Simulation summary

When Lu3ScNi2Ga2 (I4mm, no. 107) is calculated with DFT (r2SCAN), the density is 9.115 g/cm³, the mean distance to the nearest neighbour is 2.845 Å, the lattice constant a is 4.692 Å, the lattice constant c is 13.68 Å, the mean distance from Sc to its 14 nearest neighbours is 3.068 Å and the mean distance from Lu to its 14 nearest neighbours is 3.107 Å.
When In2Al5Sb7 (I-4m2, no. 119) is calculated with DFT (r2SCAN), the lattice constant a is 4.439 Å and the lattice constant c is 44.03 Å.
We ran PET-MAD-S 1.6 (machine-learned potential) on BaZnP (C2/m, no. 12) (remark: without LO-TO splitting) and found that its highest zone-center phonon is 284 cm-1.
We ran DFT (r2SCAN) on Ba3Ta2TiO9 (P-3m1, no. 164) and found that its density is 7.942 g/cm³, its mean distance to the nearest neighbour is 2.185 Å, its lattice constant a is 5.751 Å, its lattice constant c is 7.049 Å, its mean distance from Ti to its 6 nearest neighbours is 2.048 Å and its mean distance from Ta to its 6 nearest neighbours is 2.027 Å.
We ran r²SCAN+rVV10 on Ba2ZnO2Cl2 (C2/m, no. 12) and found that its computed widest gap near the Fermi level is 4.505 eV and its computed gap between filled and empty levels is 4.505 eV.
We ran r²SCAN+D3(BJ)+SOC on a neutral Si vacancy defect (next to 3 Ti and 3 W) in WTi2C2Si (P3m1, no. 156) (48-atom supercell) and found that its density of states within about 0.4 eV of the Fermi level is 0.386 states/eV per atom.
We ran PBEsol+DMFT on Co8Li3ZnGe4 (I4/mmm, no. 139) and found that its largest lasting moment of a d shell in the paramagnet is 0.139 μB, its largest instantaneous moment of a d shell is 1.364 μB and its mass enhancement of the quasiparticles is 1.478.
When the (110) surface of Ti3MoGa2 (P4/mmm) (11.3 Å film) is calculated with hybrid DFT (HSE06), the density of states within about 0.2 eV of the Fermi level is 0.541 states/eV per atom.
When Ba2PN3 (Cmcm, no. 63) is calculated with DFT (r2SCAN), the lattice constant a is 12.14 Å, the lattice constant b is 6.185 Å, the lattice constant c is 5.498 Å, the density is 5.594 g/cm³, the mean distance to the nearest neighbour is 2.008 Å and the shortest distance between two atoms is 1.619 Å.
When the Ag2SnS2Se(100) surface (Cmc21, no. 36) (6.1 Å thick film) is calculated with DFT (r2SCAN), the ionization potential is 5.96 eV.
We ran DFT (PBEsol) on Ta2NbAl2 (P4/mbm, no. 127) (remark: without LO-TO splitting) and found that its highest zone-center phonon is 483 cm-1.
Experiment gives AgAlTe2 (chalcopyrite, I-42d) a band gap of 2.2 eV. We ran DFT (PBEsol) on AgAlTe2 (Pmn21, no. 31) and found that its computed band gap is 0.00 eV.
When Ba4Pd8As4Bi3Sb (Amm2) is calculated with PET-OMat-S (machine-learned potential), the volume is 24.4 Å³/atom.
When the La2YNi2B2N3(100) surface (I4/mmm, no. 139) (5.5 Å thick film) is calculated with DFT (PBEsol), the work function is 2.83 eV.
When the (11-20) surface of MgHgBeS3 (P3m1) (3.9 Å film) is calculated with r²SCAN+rVV10, the ionization potential is 6.17 eV.
When a neutral W vacancy in V3W (Fm-3m) (32-atom cell) is calculated with hybrid DFT (HSE06), the density of states within about 0.4 eV of the Fermi level is 1.045 states/eV per atom.